According to the study of adsorption in HSE06+D4 (starting from r2SCAN's structures), the (0001) surface plane of hexagonal Gd₂O₃ has a ΔE_ads(H₂O) at the HSE06-D4 level of -0.65 eV, a ΔE_ads(NH₃) at the HSE06-D4 level of -0.73 eV and a HSE06-D4 relative adsorption energy ΔΔE_ads(H₂O − NH₃) of 0.08 eV.
At the the study of adsorption in HSE06+D4 (starting from r2SCAN's structures) level, the (010) surface plane of triclinic Fe1 Mo1 O7 V1 (P1̄, triclinic) shows a ΔE_ads(H₂O) at the HSE06-D4 level of -0.69 eV, a ΔE_ads(NH₃) at the HSE06-D4 level of -1.06 eV and a HSE06-D4 relative adsorption energy ΔΔE_ads(H₂O − NH₃) of 0.37 eV.
According to the study of adsorption in HSE06+D4 (starting from r2SCAN's structures), the (100) surface plane of spinel CoCr₂O₄ (Fd3̄m, cubic) has a ΔE_ads(H₂O) at the HSE06-D4 level of -1.77 eV.
According to the study of adsorption in HSE06+D4 (starting from r2SCAN's structures), the (100) surface of Ru4ZnP2 (Pnma) (slab: large) has a ΔE_ads(H₂O) at the HSE06-D4 level of -0.23 eV, a ΔE_ads(NH₃) at the HSE06-D4 level of -1.29 eV and a HSE06-D4 relative adsorption energy ΔΔE_ads(H₂O − NH₃) of 1.059 eV.
At the the study of adsorption in HSE06+D4 (starting from r2SCAN's structures) level, the (101̄4) surface plane of rhombohedral Ca1 O2 V1 (R3̄m, rhombohedral) shows a ΔE_ads(H₂O) at the HSE06-D4 level of -0.79 eV, a ΔE_ads(NH₃) at the HSE06-D4 level of -0.74 eV and a HSE06-D4 relative adsorption energy ΔΔE_ads(H₂O − NH₃) of -0.06 eV.
At the the study of adsorption in HSE06+D4 (starting from r2SCAN's structures) level, the (101̄1) surface plane of 9R-BaMnO₃ shows a ΔE_ads(H₂O) at the HSE06-D4 level of -1.00 eV.